Ba3Sr2CaO6 (barium strontium calcium oxide) (No. 12); r2SCAN; average on-site harmonic force constant for barium 99 N/m; average on-site harmonic force constant for strontium 109 N/m; average on-site harmonic force constant for calcium 94 N/m; average on-site harmonic force constant for oxygen 73 N/m
CuZn2GaSe4 (copper zinc gallium selenide) (No. 160); r2SCAN; average on-site harmonic force constant for copper 79 N/m; average on-site harmonic force constant for zinc 95 N/m; average on-site harmonic force constant for gallium 112 N/m; average on-site harmonic force constant for selenium 121 N/m
KBiO2 (potassium bismuth oxide) (No. 15); r2SCAN; average on-site harmonic force constant for potassium 45 N/m; average on-site harmonic force constant for bismuth 268 N/m; average on-site harmonic force constant for oxygen 133 N/m
Sr2AlVO5 (strontium aluminum vanadium oxide) (No. 46); r2SCAN+U; average on-site harmonic force constant for strontium 134 N/m; average on-site harmonic force constant for aluminum 459 N/m; average on-site harmonic force constant for vanadium 286 N/m; average on-site harmonic force constant for oxygen 203 N/m
CuP4Se4I (No. 64); r2SCAN+rVV10; average on-site harmonic force constant for copper 84 N/m; average on-site harmonic force constant for phosphorus 207 N/m; average on-site harmonic force constant for selenium 132 N/m; average on-site harmonic force constant for iodine 58 N/m
B8 baria; r2SCAN; average on-site harmonic force constant for barium 100 N/m; average on-site harmonic force constant for oxygen 64 N/m
ZnWN2 (zinc tungsten nitride) (No. 186); r2SCAN; average on-site harmonic force constant for zinc 165 N/m; average on-site harmonic force constant for tungsten 621 N/m; average on-site harmonic force constant for nitrogen 301 N/m
glauberite sodium calcium sulfate; r2SCAN; average on-site harmonic force constant for sodium 43 N/m; average on-site harmonic force constant for calcium 119 N/m; average on-site harmonic force constant for sulfur 1258 N/m; average on-site harmonic force constant for oxygen 361 N/m